Simulation summary

TM predicts that Ti4TaNb3Te4 [I4mm] (remark: doubtful: it includes the strain energy of another functional's geometry) has an alloy formation enthalpy from the P4/nmm parent compounds TiNbTe and TiTaTe of -0.196 meV per atom.